Calculated properties

Task: estimate the HSE06 result for TaNbAsSb (Pmm2).
Answer: enthalpy of formation -0.5 eV/atom

Task: estimate the HSE12 result for Ta2NbV3Mn6 (Cmmm).
Answer: V/N 13 Å³/atom